The vacancy–B complex (V_O–B_Mg) in B1 MgO (charge 0, spin 1/2, about Cs symmetry, nucleus: O with 6 Mg at 2.09 to 2.18 Å, 4.55 Å from the atom with the most spin, mean of 2 alike) was studied in HSE06 hybrid DFT, where its PAW-sphere p spin population of the atom equals 0.006 electrons.

Within HSE06 hybrid DFT, the Sc–C complex (Sc_Zr–C_O) in monoclinic ZrO2 (charge 0, spin 1/2, on the O site with 3 Zr at a mean 2.09 Å, about C1 symmetry, nucleus: O with 1 C at 1.41 Å, 1 Sc at 2.12 Å and 2 Zr at 2.14 to 2.76 Å, 1.41 Å from the atom with the most spin) (remark: this charge is never the stable one) is found to have a PAW-sphere p spin population of the atom of 0.060 electrons.

The H–Y complex (H_i–Y_Hf) in tetragonal HfSiO4 in I41/amd (charge +1, spin 1/2, about C1 symmetry, nucleus: O with 1 Si at 1.66 Å and 2 Hf at 2.20 to 2.26 Å, 2.43 Å from the atom with the most spin) was studied in HSE06 hybrid DFT, where its PAW-sphere p spin population of the atom equals 0.252 electrons.

Within HSE06 hybrid DFT, Sb replacing Y (Sb_Y) in cubic Y2O3 (charge -3, spin 1/2, on the Y site with 6 O at a mean 2.28 Å, about C2 symmetry, nucleus: O with 4 Y at 2.19 to 2.33 Å, 3.73 Å from the atom with the most spin, mean of 2 alike) (remark: this charge is never the stable one) is found to have a PAW-sphere p spin population of the atom of 0.019 electrons.

Mg on Ti's site next to N on O's site in anatase TiO2 in I41/amd (charge 0, spin 1/2, about Cs symmetry, nucleus: O with 1 N at 1.36 Å and 3 Ti at 2.06 to 2.60 Å, 1.36 Å from the atom with the most spin) was studied in HSE06 hybrid DFT, where its PAW-sphere p spin population of the atom equals 0.243 electrons.

The vacancy–Li complex (V_O–Li_Ga) in monoclinic Ga2O3 (charge -1, spin 1/2, on the O site with 3 Ga at a mean 1.91 Å and the Ga site with 6 O at a mean 2.00 Å, about C1 symmetry, nucleus: O with 4 Ga at 1.90 to 2.06 Å, 1.9 Å from the atom with the most spin) was studied in HSE06 hybrid DFT (remark: this charge is never the stable one), where its PAW-sphere p spin population of the atom equals 0.038 electrons.

Hg replacing Al (Hg_Al) in w-AlN (charge 0, spin 1/2, about C3v symmetry, nucleus: N with 3 Al at 1.89 Å and 1 Hg at 2.27 Å, with the most spin) was studied in HSE06 hybrid DFT, where its PAW-sphere p spin population of the atom equals 0.366 electrons.

The Si–C complex (Si_Al–C_O) in alpha-Al2O3 (charge +2, spin 1/2, about C1 symmetry, nucleus: O with 4 Al at 1.83 to 1.99 Å, 2.51 Å from the atom with the most spin) was studied in HSE06 hybrid DFT, where its PAW-sphere p spin population of the atom equals 0.043 electrons.

Mo replacing Zn (Mo_Zn) in wurtzite ZnO (charge +3, spin 1/2, about Cs symmetry, nucleus: O with 1 Mo at 1.79 Å and 2 Zn at 2.13 to 2.14 Å, 1.79 Å from the atom with the most spin) was studied in HSE06 hybrid DFT, where its PAW-sphere p spin population of the atom equals -0.026 electrons.

The In–Cd complex (In_Ga–Cd_Ga) in wurtzite GaN in P63mc (charge 0, spin 1/2, about Cs symmetry, nucleus: N with 3 Ga at 1.94 to 1.95 Å and 1 Cd at 2.25 Å, with the most spin) was studied in HSE06 hybrid DFT, where its PAW-sphere p spin population of the atom equals 0.364 electrons.

Within HSE06 hybrid DFT, the Si–C complex (Si_Hf–C_O) in orthorhombic HfO2 in Pca21 (charge +1, spin 1/2, on the O site with 4 Hf at a mean 2.18 Å, about C1 symmetry, nucleus: O with 1 C at 1.43 Å and 3 Hf at 2.13 to 2.36 Å, 1.43 Å from the atom with the most spin) (remark: the electron may be partly the host's own) is found to have a PAW-sphere p spin population of the atom of 0.058 electrons.

Within HSE06 hybrid DFT, N on O's site next to Zn on Sn's site in rutile SnO2 in P42/mnm (charge +2, spin 1/2, about C1 symmetry, nucleus: N with 2 O at 1.35 to 1.36 Å and 1 Zn at 2.17 Å, part of the defect and with the most spin) is found to have a PAW-sphere p spin population of the atom of 0.460 electrons.